[DFT-r2SCAN] CaO3 (No. 41): lowest zone-center optical phonon frequency (negative if imaginary) = 86.34 1/cm